DFT results

An O atom (bonded to 1 Ga and 2 Zn at 1.82 to 1.99 Å) in low-density amorphous InGaZnO₄ (5.24 g/cm³) (pristine structure from quench run 5) was studied in LAK on r2SCAN geometries (remark: such values missed their lab check; a learned potential made the glass), where its nuclear quadrupole coupling constant C_Q of ¹⁷O equals 4.14 MHz.